Computed values

Q: What does r2SCAN give for MgTa2B6 [#191]?
A: The formation energy is -0.61 eV per atom.

Task: estimate the r2SCAN+U result for V2O(PO4)2 [#62].
Answer: formation energy -2.42 eV per atom

Task: estimate the r2SCAN+rVV10 result for Cs2RuCl5F [I4mm].
Answer: formation energy -1.78 eV per atom

Q: What does r2SCAN+rVV10 give for K3Ac2BiS6 [#12]?
A: The formation energy is -1.78 eV per atom.